First-principles data

ferroelectric orthorhombic HfO₂, tungsten replacing hafnium, charge -1, spin 3/2, about C1 symmetry, nucleus: Hf with 7 O at 2.04 to 2.23 Å, 3.41 Å from the atom with the most spin / HSE (remark: hardly checked against measurements for such a metal; the electron may be partly the host's own; the isotropic part lacks core polarization) / ¹⁷⁷Hf principal hyperfine coupling constant (smallest in magnitude) 3.82 MHz / intermediate-magnitude principal value of the ¹⁷⁷Hf hyperfine tensor 4.08 MHz / largest-magnitude principal value of the ¹⁷⁷Hf hyperfine tensor 4.52 MHz